Computed values

DFT (LDA) gives CaCu5-type Co5La a net moment of 1.07 μB/atom. When it is measured, the saturation moment per atom is 1.18 μB (CaCu5 type).
DFT (LDA) gives ScFeGe (P-62m) a net moment of 0.57 μB/atom.
DFT-HSE06 predicts that FeLa2LiO6 (R-3) ((0001)-plane biaxial strain: +2.4%) has a net moment of 0.30 μB/atom.
DFT-r2SCAN predicts that VSr2BaO5 (I4/mcm) has a net moment of 0.00 μB/atom.